Simulation summary

Formula, System, Method, Remark, Result
bare Ti(0001) surface, "ordered monolayer of the amine C10H6F17N (R-NH2 → RNH2*, R = 1H,1H,2H,2H-perfluorodecyl), 3.37 molecules/nm², 1 per cell", optB88-vdW on rev-vdW-DF2 geometries, "not checked against measurements; r2SCAN+rVV10's magnetism here may be an artefact; without spin, though the layer may be magnetic", "ΔE_rxn per molecule (vs uncoated surface + gas, negative if favourable) -2.29 eV"
adsorbate-free monoclinic WO3(001) surface, "ordered monolayer of C6H6O (R-OH → RO* + H*, R = phenyl, H* on a surface anion), 3.69 molecules/nm², 2 per cell", rev-vdW-DF2, "not checked against measurements; protons moved, so the layer isn't quite the equation's product", "ΔE_rxn per molecule (vs uncoated surface + gas, negative if favourable) -1.29 eV; energy change per unit area on reaction of the gas with the uncoated surface (negative if energy is released) -4.7 eV/nm²"
bare Al(111) surface, "ordered monolayer of the carboxylic acid C7HF5O2 (R-COOH → RCOO* + ½ H2, R = pentafluorophenyl), 2.9 molecules/nm², 1 per cell", optB88-vdW on rev-vdW-DF2 geometries, not checked against measurements; a thicker slab binds a little more weakly, "ΔE_rxn per molecule (vs uncoated surface + gas, negative if favourable) -2.42 eV"
bare Rh(111) surface, "ordered monolayer of the phosphonic acid C8H19O3P (R-PO(OH)2 → RPO3H* + ½ H2, R = octyl), 4.6 molecules/nm², 2 per cell", r2SCAN+rVV10 on rev-vdW-DF2 geometries, not checked against measurements, "ΔE_rxn per molecule (vs uncoated surface + gas, negative if favourable) -2.34 eV; work function of the surface without the monolayer 5.25 eV"
bare Ir(111) surface, "ordered monolayer of the carboxylic acid C12H22O2 (R-COOH → RCOO* + ½ H2, R = undec-10-enyl), 4.49 molecules/nm², 2 per cell", optB88-vdW on rev-vdW-DF2 geometries, not checked against measurements; a thicker slab probably binds a little more strongly, "ΔE_rxn per molecule (vs uncoated surface + gas, negative if favourable) -2.02 eV"
bare MgO(100) surface, "ordered monolayer of the phosphonic acid C10H6F17O3P (R-PO(OH)2 → RPO3H* + H*, R = 1H,1H,2H,2H-perfluorodecyl, H* on a surface anion), 3.79 molecules/nm², 2 per cell", r2SCAN+rVV10 on rev-vdW-DF2 geometries, "not checked against measurements; protons moved, so the layer isn't quite the equation's product; the molecules pull a cation off the surface, and may etch it", "ΔE_rxn per molecule (vs uncoated surface + gas, negative if favourable) -3.55 eV"
diamond(111) surface whose top C atoms each carry one H, "ordered monolayer of the alkene C6H12 (C-H* + R-CH=CH2 → C-CH2CH2R*, R = butyl), 4.56 molecules/nm², 1 per cell", r2SCAN+rVV10 on rev-vdW-DF2 geometries, not checked against measurements, "ΔE_rxn per molecule (vs uncoated surface + gas, negative if favourable) -0.71 eV"
"hydroxylated monoclinic HfO2(-111), with 2.3 terminal OH and 2.3 bridging OH per nm²", "ordered monolayer of the aminosilane C10H17NSi (O-H* + R-SiMe2(NMe2) → O-SiMe2R* + HNMe2, R = phenyl), 2.29 molecules per nm², 1 per cell", optB88-vdW on rev-vdW-DF2 geometries, not checked against measurements, "ΔE_rxn per molecule (vs uncoated surface + gas, negative if favourable) -1.42 eV"
bare RuAl(110) surface, "ordered monolayer of the alkyne C8H6 (R-C≡CH → RCC* + ½ H2, R = phenyl), 3.19 molecules/nm², 2 per cell", r2SCAN+rVV10 on rev-vdW-DF2 geometries, not checked against measurements; r2SCAN+rVV10's magnetism here may be an artefact, "ΔE_rxn per molecule (vs uncoated surface + gas, negative if favourable) -2.71 eV; work function of the surface without the monolayer 4.82 eV"
bare Ag(111), "ordered monolayer of the carboxylic acid C12H24O2 (R-COOH → RCOO* + ½ H2, R = undecyl), 4.63 molecules per nm², 1 per cell", optB88-vdW on rev-vdW-DF2 geometries, not checked against measurements, "ΔE_rxn per molecule (vs uncoated surface + gas, negative if favourable) -1.56 eV"
bare RuO2(110) surface, "ordered monolayer of the phosphonic acid C12H27O3P (R-PO(OH)2 → RPO3H* + H*, R = dodecyl, H* on a surface anion), 5.1 molecules/nm², 2 per cell", rev-vdW-DF2, "not checked against measurements; r2SCAN+rVV10's magnetism here may be an artefact; not every molecule is bonded to the surface; protons moved, so the layer isn't quite the equation's product; without spin, though the layer may be magnetic", "ΔE_rxn per molecule (vs uncoated surface + gas, negative if favourable) -3.32 eV; energy change per unit area on reaction of the gas with the uncoated surface (negative if energy is released) -16.9 eV/nm²"
bare Mo(110) surface, "ordered monolayer of the phosphonic acid C11H26NO3P (R-PO(OH)2 → RPO3H* + ½ H2, R = 11-aminoundecyl), 3.58 molecules/nm², 1 per cell", BEEF-vdW on rev-vdW-DF2 geometries, not checked against measurements, "ΔE_rxn per molecule (vs uncoated surface + gas, negative if favourable) -2.92 eV; work function of the surface without the monolayer 4.79 eV"